We ran BLYP on the (10-10) surface of ZrTi2N3 (P-3m1) (10.6 Å film) and found that its electronic density of states near the Fermi level (within about 0.2 eV) is 0.497 states/eV per atom.

We ran HSEsol on the (11-20) surface of AlCu2InO4 (P-3m1) (4.7 Å film) and found that its calculated min. direct gap is 1.486 eV.

When W substituting for Nb in TiNbCo4 (F-43m) (1 in 4) is calculated with WC (remark: doubtful), the total spin magnetic moment of the cell is 5.671 Bohr magnetons.

When scandium zinc aluminum oxide (ScZnAlO$_4$) (R3m) is calculated with LDA (remark: doubtful), the hole eff. mass (directional harmonic avg.) is 1.691 mₑ.

In the lab, CdSe (P63mc) shows a formation enthalpy of -32.6 kcal/mol, or -0.707 eV/atom (300 K). When zinc-blende cadmium selenide is calculated with r2SCAN (remark: doubtful: it includes the strain energy of another functional's geometry), the ΔE$_f$ is -0.75 eV atom⁻¹.

We ran TPSS on V substituting for Zr in HfZrN2 (P-6m2) (1 in 9) and found that its electronic density of states near the Fermi level (within about 0.4 eV) is 0.288 states/eV per atom.

When Ge incorporated on the Si sublattice (Ge$_{Si}$) in CaF2-type cobalt disilicide (x_Ge = 12.5%) is calculated with PBEsol (remark: doubtful: the k-mesh, or the interpolation on it, may be too coarse), the electronic density of states near the Fermi level (within about 0.4 eV) is 0.339 states/eV per atom.

When Sn incorporated on the Sb sublattice (Sn$_{Sb}$) in zinc-blende indium(III) antimonide (on 1 of 16 sublattice sites) is calculated with PBEsol, the unit-cell parameter a is 6.519 Å, the ⟨d⟩ from the doped site to its 4 NNs is 2.776 Å and the change in cell volume per atom is -0.102 %.

In the lab, Ti (P63/mmc) shows a mean surface energy of 1.7 J/m². When alpha-titanium(0001) (6.9-Å-thick slab) is calculated with CHGNet 0.3.0 (machine-learned potential), the surface formation energy is 0.64 J/m^2.

We ran PW91 on Ga incorporated on the C sublattice (Ga$_{C}$) in carbon dioxide (P3$_1$21) (on 1 of 9 sublattice sites) (remark: doubtful: it includes the strain energy of another functional's geometry) and found that its substitution energy is -1.12 eV.

When Mn substituting for Li in Li2ZnOSe (P4/mmm) (1 in 16) is calculated with r2SCAN (remark: doubtful: the moment doesn't fit the electron count, so bands are partly filled on this k-mesh), the total spin magnetic moment of the cell is 5.024 Bohr magnetons and the largest atomic spin magnetic moment is 3.901 Bohr magnetons.

When gallium yttrium oxide (GaYO$_3$) (R$\bar{3}$c) is calculated with PBEsol (remark: doubtful: it includes the strain energy of another functional's geometry), the ΔE$_f$ is -2.80 eV atom⁻¹.

When In2TeSe (P3m1) is calculated with PET-MAD-S 1.6+D3(BJ) (machine-learned potential), the elastic modulus C$_{44}$ is 10.52 GPa and the ν$_{VRH}$ is 0.264.

When Mg$_3$STe$_2$(11$\bar{2}$0) (P$\bar{3}$m1) (10.0-Å-thick slab) is calculated with r²SCAN+D3(BJ), the ionisation energy is 4.85 eV.

When ordered InP$_{0.2}$As$_{0.6}$Sb$_{0.2}$ (R3m) is calculated with PBEsol, the ΔE$_f$ is -0.15 eV atom⁻¹.

In the lab, ZrSiO4 (zircon, I41/amd) shows a formation enthalpy of -2033.4 kJ/mol, or -3.5125 eV/atom. We ran MS2 on zirconium orthosilicate (Pmc2$_1$) (remark: doubtful: it includes the strain energy of another functional's geometry) and found that its ΔE$_f$ is -3.14 eV atom⁻¹.

We ran HSE06@PBE on hafnium orthosilicate(100) (I$\bar{4}$m2) (3.7-Å-thick slab) and found that its calculated min. direct gap is 5.813 eV.

When TaNSe (P2$_1$/c) is calculated with PBEsol, the unit-cell parameter a is 5.337 Å, the cell parameter along the b axis is 5.760 Å, the unit-cell edge length c is 5.646 Å, the D$_{calc}$ is 10.57 g/cm³, the nearest-neighbor distance averaged over all atoms is 2.223 Å and the conventional-cell β is 97.30 °.

Experimentally, AgInSe2 (chalcopyrite, I-42d) has a bulk modulus of 42 GPa. When silver indium diselenide (P3m1) is calculated with MACE-MPA-0 (machine-learned potential), the bulk elastic modulus is 41 GPa.

When the (001) surface of CsI3 (Pnma) (5.2 Å film) is calculated with MACE-MPA-0 (machine-learned potential), the surface formation energy is 0.06 J/m^2.

We ran LDA on WC-type vanadium mononitride(11$\bar{2}$0) (5.4-Å-thick slab) and found that its surface formation energy is 3.96 J/m^2.

In experiments on the (110) surface of GaSb (F-43m), the work function is 4.76 eV (single crystal, (110) face, p-type). When zinc-blende gallium antimonide(110) (6.4-Å-thick slab) is calculated with LDA, the E$_{vac}$ − E$_F$ is 4.85 eV.

When CdCaC$_2$O$_6$ (R$\bar{3}$) is calculated with PBE (remark: doubtful: it includes the strain energy of another functional's geometry), the ΔE$_f$ is -1.83 eV atom⁻¹.

When ordered Ga$_{0.2}$In$_{0.8}$Sb (Imm2) is calculated with PBE+D4, the cell volume per atom is 33.9 Å^3/atom.